Calculations on La4Lu (space group #71) with isotropic Eliashberg theory in PBEsol yield a superconducting temperature by isotropic Eliashberg theory of 8.3 K. Calculations on LiAlGe (space group P4/nmm) with DFT-PBEsol yield a density of 3.29 g/cm³ and a states at Fermi level of 0.19 per eV per atom.